Crystal	Symmetry	Case	Functional	Theoretical E_g [eV]	expt.
vacancy-ordered double perovskite Rb2PtBr6	-	-	DD-r²SCANH	3.3	-
LiRbNa2S2	P4mm	-	GGA-PBEsol	2.0	-
Rb2ZrF6	Fm-3m	-	HSE	9.2	-
Al2AsPSe8	P1	on the lattice of Sc2AsPSe8	LDA	0.4	-
SiSe2	I-42d	+3.6% biaxial strain in the (001) plane	HSE03	3.3	unstrained SiSe2 (phase not stated): band gap = 2.4 eV
RuIrNiAl3	P3m1	-	SCAN	0.0	-
A-type La2O3	-	+5.4% shear strain between [1-100] and [0001]	sX-LDA	4.9	unstrained La2O3 (P-3m1): band gap = 6.0 eV (approximate)
Cd2SeTe	P-4m2	-0.75% uniaxial strain along [001]	PBE0	1.8	-
Ba2PtSe	R-3m	-	TASK	2.6	-
LaCuO2	P6_3/mmc	-	HSE	3.9	-
Mn3HgTe4	P1	+3% uniaxial strain along [010], other dimensions held	PBEsol+DMFT	0.9	-
CaLa3	P-6m2	-	HSE12s	0.0	-
CsPbCl3	I4/mcm	-	r²SCAN	2.7	-
BaCaW2O8	I-4	-	HSE	5.9	-
Au2SiSb	R3m	-	r²SCAN	0.0	-
Si4GeSn3	R3m	-1% biaxial strain in the (0001) plane	r²SCAN	0.0	-
NaMgP	R-3m	on the lattice of NaMgAs	r²SCANh	2.3	-
Li2TlPO4	I-42m	-	HSE	4.6	-
pyrochlore Sc2Si2O7	Fd-3m	-2% biaxial strain in the (111) plane	GGA-PBEsol	3.8	-
SnGeSi2O8	Cmmm	-	SCAN	3.3	-
FrScS2	P6_3/mmc	on the lattice of FrScSe2	DD-PBE0	3.0	-
AgGaGe5	P4/mmm	-	HISS+SOC	0.0	-
InGaAlSb3	C222_1	-	HSE	1.0	-
cubic ZnTe	-	-	TPSS	1.4	band gap = 2.26 eV (298 K)
ScSbO4	Cmmm	+1.6% uniaxial strain along [010], other dimensions held	HSE	3.4	-
Hg2Pb2AsP2Sb	C2	on the lattice of Cd2Pb2AsP2Sb	HSE03	0.0	-
SrSeO4	I4_1/a	-2.25% biaxial strain in the (001) plane, other dimensions held	r²SCAN	4.7	-
SrHg2Al2	I4/mmm	-	HSE12s	0.0	-
Mg2SeTe	R-3m	-2.4% biaxial strain in the (0001) plane	PBEsol+D3(BJ)+SOC	0.0	-
Sn4PbS2Se3	Imm2	at 1 GPa	revTPSS	0.0	-
La3Y3InGa2Ge3	C2	+3% biaxial strain in the (001) plane	HSE	0.0	-
Pd2CuAl3	P4/mmm	-	HSE12s	0.0	-